DFT results

Compound & System & Method & Remark & Energy of the BS singlet above the triplet [kJ mol⁻¹] \\
\hline
gaseous Ni(hfac)2 & hfac: hexafluoroacetylacetonato & ωB97M(2)//PBE0-D3(BJ) & a ground state's spin is unsure & -34.7 \\